rock-salt TlBr (Fm-3m)
functional: optB88-vdW
calculated band gap: 2.2 eV
observed: TlBr (CsCl type, Pm-3m): band gap 2.68 eV

Ag2CO3 (P21/m), +0.75% biaxial strain in the (010) plane
functional: HSE
calculated band gap: 2.1 eV
observed: unstrained Ag2CO3 (monoclinic, P21/m): band gap 2.5 eV

ScGaZnO4 (R3m, no. 160), ε_biax = +1.5% in the (0001) plane, all other strains zero
functional: rVV10
calculated band gap: 2.0 eV

Hg2AsI2 (P-1, no. 2)
functional: M05
calculated band gap: 3.2 eV

In2Si2O7 (C2/m)
functional: TM
calculated band gap: 2.9 eV

InAlAsSb (Pmm2, no. 25), (100) in-plane biaxial strain of -1.2%
functional: WC
calculated band gap: 0.3 eV

Sr2Au3Ge (R-3m, no. 166), (0001) in-plane biaxial strain of +0.75%
functional: WC
calculated band gap: 0.0 eV

ZrTiCoPd (P4mm, no. 99)
functional: r²SCAN
calculated band gap: 0.0 eV

CaZn3SeTe3 (R3m), +1.6% biaxial strain in the (0001) plane
functional: HSE
calculated band gap: 2.2 eV

inverse Heusler Mn2FeAl
functional: HSE12
calculated band gap: 0.0 eV

In5N4Sb (I-4, no. 82)
functional: GGA-PBEsol
calculated band gap: 0.0 eV

ordered Sn0.375Si0.625 (R3m, no. 160)
functional: HSE
calculated band gap: 0.5 eV

GaAlAsSb (P3m1, no. 156), under an applied pressure of 4 GPa
functional: LDA
calculated band gap: 0.5 eV

BiTeF (P63mc, no. 186), ε_biax = +2% in the (0001) plane, all other strains zero
functional: AM05
calculated band gap: 1.2 eV

BaSr2CaSe4 (Cmmm), -0.75% biaxial strain in the (010) plane
functional: r²SCAN
calculated band gap: 2.4 eV

LuHfZr2 (Cmmm, no. 65)
functional: HSE
calculated band gap: 0.0 eV

KInO2 (P-3m1)
functional: MS2
calculated band gap: 2.5 eV

ordered ZnS0.5Te0.5 (P3m1, no. 156), under uniaxial strain of +3% in the [0001] direction
functional: sX-LDA
calculated band gap: 0.8 eV
observed: unstrained ZnS0.5Te0.5 (alloy): band gap 2.36 eV

RbKSb2S4 (C2, no. 5)
functional: LDA
calculated band gap: 1.6 eV

Ge2TeSe4S2 (C2, no. 5)
functional: HSE
remark: doubtful
calculated band gap: 0.4 eV

Hf2N2S (Immm, no. 71), under uniaxial strain of -2.4% in the [010] direction
functional: sX-LDA
calculated band gap: 2.8 eV

Co6SiGe2 (P-62m)
functional: HSE12
calculated band gap: 0.0 eV

Rh2CuAl5 (Pm, no. 6)
functional: HSE
calculated band gap: 0.0 eV

KLiHgS2 (I-4m2, no. 119)
functional: GGA-PBEsol
calculated band gap: 1.0 eV

Gd3AlC (Pm-3m), -3.6% biaxial strain in the (001) plane, other dimensions held
functional: optB88-vdW+U+SOC
calculated band gap: 0.0 eV

SnTiS2Se2 (P3m1)
functional: HSE
calculated band gap: 0.7 eV

MoSnO4 (P213, no. 198), ε_biax = +3% in the (001) plane, all other strains zero
functional: HSE
calculated band gap: 4.0 eV

chalcopyrite CuGaSe2 (I-42d)
functional: HSE
calculated band gap: 1.4 eV
observed: band gap 1.68 eV (bulk)

V3Ru (Immm, no. 71)
functional: HSEsol+SOC
calculated band gap: 0.0 eV

BiScSeTe2 (R-3m, no. 166)
functional: rVV10
calculated band gap: 0.6 eV

CdTiWO6 (P312, no. 149)
functional: HSE
calculated band gap: 4.3 eV

pyrite-type SiN2, (001) in-plane biaxial strain of +1.2%
functional: PBE0
calculated band gap: 7.3 eV